| Crystal | Case | Theory | Remark | log10 k_des (s⁻¹) at 200 °C | log10 k_des (s⁻¹) at 300 °C | log10 k_des (s⁻¹) at 400 °C |
|---|---|---|---|---|---|---|
| Al(hfac)I2 adsorbed on Al/Cu-terminated η2-CuAl(001) (axes b < c < a) | hfac: hexafluoroacetylacetonate | detailed balance with unit sticking on optB88-vdW//rev-vdW-DF2 | the same calculation in rev-vdW-DF2 missed its lab check on binding energies | -14.8 | -8.9 | -4.7 |
| Al(CH3CH(CH2)CH3)3 surface species on the Al-terminated (100) facet of RuAl | - | detailed balance with unit sticking on rev-vdW-DF2 | this method missed its lab check on binding energies | 1.8 | 4.8 | 6.9 |
| CH2CHCCH adsorbed on the (10-11) facet of Ni2Al3 with Al as the terminating layer | - | detailed balance with unit sticking on RPBE//rev-vdW-DF2 | the same calculation in rev-vdW-DF2 missed its lab check on binding energies | -8.8 | -3.9 | -0.5 |